First-principles data

Crystal; Space group; System; Theory; Remark; Result; experiment
zircon-type HfSiO4; -; (110) face, 9.3 Å film; PBEsol; -; calculated E_g 4.5 eV; bulk HfSiO4 (amorphous): band gap 6.0 eV
monoclinic AgGa2Al3; C2/m, No. 12; (010) face, 4.3 Å film; HSE06; -; calculated E_g 0.0 eV; -
tetragonal Ni7As2Te; I4/mmm, No. 139; (100) face, 5.7 Å film; PBEsol; -; surface energy σ 1.3 J/m²; -
monoclinic V2CdCl6; C2/m, No. 12; Nb_V center, 1 in 6; rMS-RPBEl; "not the ground state; doubtful: the cells may be in different spin or electronic states, so their differences needn't come from the stated change"; "calculated largest energy gap near the Fermi level 1.616 eV; calculated gap between the highest occupied and lowest unoccupied levels 1.616 eV"; -
tetragonal SrZnIn2Sn; I4mm, No. 107; (100) face, 4.7 Å film; PET-OMat-S (machine-learned potential); -; surface energy σ 0.5 J/m²; -
Sr4Sb2N; -; (100) film, about 10 Å thick (on the ordered crystal's own axes), with Bi for the outermost Sb; PBEsol; -; calculated E_g 0.0 eV; -
tetragonal Sc4AsS4; I4/m, No. 87; Ga_As center, 1 in 4; r2SCAN; -; density of electronic states g(E) within roughly 0.4 eV on either side of the Fermi level 0.328 states/eV per atom; -
trigonal Hf2TaS4Se2; P-3m1, No. 164; -; optB86b-vdW; -; density of electronic states g(E) within roughly 0.4 eV on either side of the Fermi level 0.273 states/eV per atom; -
FeTeSe; P2/m; -; r2SCAN; -; density of electronic states g(E) within roughly 0.4 eV on either side of the Fermi level 0.271 states/eV per atom; -
orthorhombic Cu2SiSe3; Cmc2_1, No. 36; (100) face, 5.7 Å film; r²SCAN+D4; -; E_vac − E_CBM 3.7 eV; -
TiMo2Al2; -; film with its surfaces parallel to the (100) planes, about 10 Å thick (on the ordered crystal's own axes), with Pt for the outermost Al; HSE06; -; workfunction 4.3 eV; -
rhombohedral Ca4MgIn3; R-3m, No. 166; Si_In center (14-fold site), 1 in 12; vdW-DF-cx; doubtful: it includes the strain energy of another functional's geometry; substitution energy E_sub 0.3 eV; -
CoCrP2; Pmc21; neutral Co-on-P antisite (next to 2 Co, 4 Cr and 2 P), 32-atom cell, from the pure elements; r2SCAN; doubtful; E_form 2.8 eV; -
tetragonal Ta4Mo3; I4/mmm, No. 139; Va_Ta^{0} center (8-fold site), 35-atom cell, Mo-rich; PET-MAD-S 1.6 (machine-learned potential); -; E_form 5.0 eV; -
Hf3ZrPd4Ge4; Cm; -; r2SCAN; -; average volume per atom 18 Å³/atom; -
Hf3Ti2S2Se8; P3m1; neutral Hf vacancy (site 3 of 3), 45-atom cell, from the pure elements; r²SCAN+D3(BJ); -; E_form 8.0 eV; -
monoclinic CuGa5Te8; C2, No. 5; Va_Ga^{0} center (site 1 of 4), 42-atom cell, from the pure elements; optB88-vdW; doubtful: it includes the strain energy of another functional's geometry; E_form 1.8 eV; -
trigonal Zr2Pt3Se10; P-3m1, No. 164; Va_Pt^{0} center (site 2 of 2), 45-atom cell; HSE06+D3(BJ); -; density of electronic states g(E) within roughly 0.4 eV on either side of the Fermi level 0.105 states/eV per atom; -
Mn5FeGe3; P63/mcm; neutral Fe vacancy, 36-atom cell; PBEsol+DMFT; -; "max. long-lived d moment (PM state) 3.076 μ_B; largest instantaneous d-shell moment m_inst 3.353 μ_B"; -
alpha-MoB2; -; -; SCAN; -; density of electronic states g(E) within roughly 0.4 eV on either side of the Fermi level 0.475 states/eV per atom; -
trigonal BaGaGeH; P3m1, No. 156; (11-20) face, 4.3 Å film; r2SCAN; -; calculated E_g 0.8 eV; -
orthorhombic ordered W0.5Mo0.5; Amm2, No. 38; (010) face, 6.7 Å film; HSE06; doubtful; density of electronic states g(E) within roughly 0.2 eV on either side of the Fermi level 0.691 states/eV per atom; -
monoclinic Nb6AsPS12; Pm, No. 6; -; PET-MAD-S 1.6 (machine-learned potential); -; average volume per atom 19 Å³/atom; -
PtCoO2 delafossite; -; Sb_Co center, 1 in 7; vdW-DF3-opt2; -; density of electronic states g(E) within roughly 0.4 eV on either side of the Fermi level 0.470 states/eV per atom; -